{"formula": "AlIn3N4 (aluminum indium nitride)", "sg": "P3m1, #156", "xc": "RPBE", "remark": "doubtful: it includes the strain energy of another functional's geometry", "E_mix (ref. AlN and InN, both P63mc) [meV atom⁻¹]": 101.2}
{"formula": "Al2PAs", "sg": "R3m", "case": "Mg substituting for Al (next to 1 As and 3 P), 1 in 14", "xc": "MS2", "calculated largest spacing between adjacent energy levels near the Fermi level [eV]": 1.808, "calculated ε(lowest unoccupied) − ε(highest occupied) [eV]": 0.000}
{"formula": "W", "sg": "Im-3m, #229", "case": "substitutional niobium dopant, 1 in 32", "xc": "DFT-PBEsol", "average DOS within approximately ±0.4 eV of the Fermi level [states/eV per atom]": 0.451}
{"formula": "LaYAl2O6 (lanthanum yttrium aluminum oxide)", "sg": "R32, #155", "case": "titanium incorporated on the yttrium sublattice, 1 in 4", "xc": "DFT-PBE", "total spin moment ms of the cell [μ_B]": 1, "maximum site-projected spin moment [μ_B]": 0.907}